DFT-PBEsol run on PdAuAl4(101) slab (space group P4/mmm), slab thickness = 6.9 Å finished: surface energy per unit area = 1.3 J m⁻²